Calculated properties

r2SCAN+rVV10 gives Cl<sub>2</sub> adsorbed on dehydrated a-SiO<sub>2</sub> with strained, exposed Si sites and a free OH density of 1.4 nm⁻² (coverage 0.69 per nm², intact) (remark: this method missed its lab check; one small patch, and a learned potential made the glass; the surface is metastable, as it has a lower form) an adsorption energy (negative if bound) of -0.41 eV.
RPBE//rev-vdW-DF2 gives CH3CN adsorbed on Mo(110) (remark: the same calculation in rev-vdW-DF2 missed its lab check) an adsorption energy (negative if bound) of -2.25 eV and a formation energy (against CH4(g), NH3(g) and H2(g)) of 1.24 eV.
RPBE-D3//r2SCAN+rVV10 gives N<sub>2</sub>O adsorbed at the bare (-111) face of monoclinic HfO<sub>2</sub> (coverage 0.76 per nm², intact) an adsorption energy (negative if bound) of -0.31 eV.
vdW-DF2 gives Hf(OiPr)4 adsorbed on Ru(0001), with a full layer of H in fcc hollows (coverage 0.63 per nm², intact) (remark: not checked against measurements; counts from the monomer, though the vapour can be largely dimers) an adsorption energy (negative if bound) of -0.95 eV.
RPBE-D3//r2SCAN+rVV10 gives di-sec-butylamine adsorbed on hydroxylated α-Al2O3(0001), with 15.3 bridging OH per nm² (coverage 0.73 per nm², intact) (remark: not checked against measurements) an adsorption energy (negative if bound) of -0.96 eV.
HSE06-D3//r2SCAN+rVV10 gives ZrCl<sub>4</sub>/Si(100)-(2×1)-Cl (one Cl bonded to each dimer atom) (coverage 0.85 per nm², intact) (remark: not checked against measurements) an adsorption energy (negative if bound) of -0.45 eV.